The C self-interstitial complexed with vanadium at the Si position in 4H-silicon carbide (4H polytype, charge 0, spin 1/2, on the quasi-cubic site of Si, about Cs symmetry, nucleus: C with 3 Si at 1.85 to 1.86 Å and 1 V at 1.97 Å, 1.97 Å from the atom with the most spin, mean of 2 alike) was studied in HSE06, where its smallest-magnitude principal value of the ¹³C hyperfine tensor equals -9.46 MHz, its intermediate-magnitude principal value of the ¹³C hyperfine tensor equals -15.1 MHz, its ¹³C hyperfine tensor eigenvalue with the largest absolute value equals -15.4 MHz and its core-polarization correction to the ¹³C Fermi-contact hyperfine coupling equals 1.95 MHz.
Within HSE06, substitutional S complexed with substitutional S in diamond (carbon) (charge -1, spin 1/2, about Cs symmetry, nucleus: C with 4 C at 1.43 to 1.60 Å and 1 S at 2.08 Å, 2.08 Å from the atom with the most spin) is found to have a smallest-magnitude principal value of the ¹³C hyperfine tensor of 43.4 MHz, an intermediate-magnitude principal value of the ¹³C hyperfine tensor of 43.4 MHz, a ¹³C hyperfine tensor eigenvalue with the largest absolute value of 46.5 MHz and a core-polarization correction to the ¹³C Fermi-contact hyperfine coupling of 1.12 MHz.